First-principles data

CaPtAl₆ [P4/mmm, no. 123] by r2SCAN → mean Bader charge (Pt) -4.30 e
C₂₄H₂₆N₄ [P1̄, no. 2] by r2SCAN+rVV10 → mean Bader charge (C) 0.16 e, mean Bader charge (H) 0.05 e
Tl2CeBiSe4 [P2/m] by r2SCAN+rVV10 → mean Bader charge (Tl) 0.56 e, mean Bader charge (Ce) 1.78 e, mean Bader charge (Bi) 1.16 e, mean Bader charge (Se) -1.01 e
LaCeCu2Bi2Sb2 [P4mm] by r2SCAN+rVV10 → mean Bader charge (La) 1.49 e, mean Bader charge (Ce) 1.46 e, mean Bader charge (Cu) -0.15 e, mean Bader charge (Bi) -0.51 e, mean Bader charge (Sb) -0.82 e